Compound & System & Functional & Remark & log₁₀[P/(mol m⁻¹ s⁻¹ Pa⁻¹)] for the dilute gas at 25 °C, 4-cell median \\
\hline
vitreous GeS$_2$ & one HCl molecule & transition-state theory on r2SCAN on r2SCAN+rVV10 geometries & not checked against measurements; a learned potential made the glass; may hold only below about 10^4 Pa; for the intact gas, which may also react with the glass; may be too low, as a cell with no path isn't counted; uncertain by an order of magnitude or more; a real film may be far more permeable; in some cells the top is approximate, as no saddle converged & -26.6 \\